DFT results

- monoclinic SrCuRuO5 in C2/c: DFT (r2SCAN) mass per unit volume 5.47 g/cc
- monoclinic CaZnF5 in C2/c: DFT (r2SCAN) mass per unit volume 3.34 g/cc
- monoclinic C10H8AgClN2 in C2/c: r²SCAN+rVV10 mass per unit volume 2.23 g/cc
- orthorhombic bismuth thiophosphate in Ibca: r²SCAN+rVV10 mass per unit volume 4.27 g/cc; vs expt.: density = 4.18 g/cm³ (single crystal, directly measured density)